Calculated properties

HSE06 hybrid DFT predicts that F on O's site in CsSi(P2O7)F (space group P21) (site 2a at 0.3 0.39 0.41) has an ε(+/-) − E_v of 4.35 eV and an E_c − ε(+/-) of 2.91 eV.